Calculated properties

Q: What does rev-vdW-DF2//r2SCAN+rVV10 give for the reaction O-H* + O-SiCl3* → (O)2SiCl2* + HCl (later ligand exchange; following O-H* + SiCl4 → O-SiCl3* + HCl; the grafted Si is bonded to two O of the surface) on hydroxylated monoclinic HfO2(-111), with 2.3 terminal OH and 2.3 bridging OH per nm² (1.31 nm² cell) (remark: not checked against measurements; other bonds change too)?
A: The reaction energy ΔE with the products at infinite separation is 1.24 eV, the reaction energy to the adsorbed products, before desorption is 0.84 eV and the desorption energy of the gaseous byproduct is 0.41 eV.